According to DFT (r2SCAN), a (010)-oriented surface of LiVSiO4 (Pnma, #62) has a specific surface energy of 1.03 J/m².
According to hybrid DFT (HSE06), HfZnAs2 (I-42d, #122) has a calculated Eg (direct) of 1.99 eV.
At the DFT (r2SCAN) level, Ru7RhGe12 (P21212, #18) shows a mean atomic volume of 15.2 Å³ per atom.
According to DFT (r2SCAN), a neutral Hf vacancy in Sc18Hf4Zn41 (P3) has a total magnetic moment difference (cell with one vacancy minus perfect cell) of 3.15 Bohr magnetons.